According to RPA@r²SCAN, La3RhIn4 (Im-3m) (remark: doubtful: the cell and its end members may not have kept one structure) has a mixing energy relative to RhIn and LaIn in the Pm-3m structure of 338.7 meV per atom.